Computed values

fluorite-type NiSi2, gold-for-nickel substitution, on 1 of 8 sublattice sites / LDA / substitutional energy: 2.56 eV
trigonal ordered In0.75Ga0.25Se0.5S0.5 (P3m1, No. 156), arsenic-for-selenium substitution (site 1 of 2), on 1 of 8 sublattice sites / PBE+D3(BJ) / substitutional energy: 1.82 eV
cubic LiPtGa2 (Fm-3m, No. 225), magnesium-for-gallium substitution, on 1 of 16 sublattice sites / MACE-MPA-0 (machine-learned potential) / substitutional energy: -0.46 eV
famatinite Cu3SbS4 (I-42m), As substituting for Sb, 1 in 4 / PET-OMat-S (machine-learned potential) / substitutional energy: 0.22 eV
ScInN2 (R-3m), O substituting for N, 1 in 14 / SevenNet-l3i5 (machine-learned potential) / substitutional energy: -2.38 eV
rhombohedral La2NP (R-3m, No. 166), carbon-for-nitrogen substitution, biaxially strained by +1% in the (0001) plane ({111} in cubic notation), substituted fraction 1/7 / PBE / substitutional energy: 3.07 eV
hexagonal Cu3Ge (P-6m2, No. 187), aluminum-for-germanium substitution, on 1 of 9 sublattice sites / PBEsol / substitutional energy: -0.73 eV
rhombohedral BiSbSe3 (R3m, No. 160), lead-for-antimony substitution, on 1 of 7 sublattice sites / SCAN (remark: doubtful: it includes the strain energy of another functional's geometry) / substitutional energy: -0.28 eV
rhombohedral VTaC2 (R-3m, No. 166), titanium-for-tantalum substitution, on 1 of 7 sublattice sites / PET-MAD-S 1.6 (machine-learned potential) / substitutional energy: -0.80 eV
tetragonal Sr2TiTaO6 (I4/m, No. 87), zirconium-for-tantalum substitution, on 1 of 4 sublattice sites / PET-OMat-S (machine-learned potential) / substitutional energy: -1.64 eV
Li3Ag (P63/mmc), Cu substituting for Li, 1 in 18 / PBEsol / substitutional energy: 0.22 eV
tetragonal Ge (P43212, No. 96), substitutional phosphorus (site 1 of 2), on 1 of 24 sublattice sites / PET-OMAD-S (machine-learned potential) / substitutional energy: 0.12 eV
monoclinic LaGd3O6 (Pm, No. 6), arsenic-for-oxygen substitution (site 1 of 6), on 1 of 18 sublattice sites / PBE / substitutional energy: 5.87 eV
TiSnS2Se2 (P3m1), Bi substituting for Sn, 1 in 4 / PET-OMat-S (machine-learned potential) (remark: doubtful: it includes the strain energy of another functional's geometry) / substitutional energy: 1.25 eV
trigonal TaSiC2 (P3m1, No. 156), indium-for-tantalum substitution (site 1 of 4), on 1 of 12 sublattice sites / MACE-MPA-0 (machine-learned potential) / substitutional energy: 1.74 eV
rhombohedral CdGePAs (R3m, No. 160), sulfur-for-arsenic substitution, on 1 of 7 sublattice sites / LDA (remark: doubtful: it includes the strain energy of another functional's geometry) / substitutional energy: -1.42 eV